Crystal & Space group & Functional & Density of states within about 0.4 eV of the Fermi level [states/eV per atom] \\
\hline
cubic TaIrNi$_{4}$ & F$\bar{4}$3m, #216 & LAK & 0.959 \\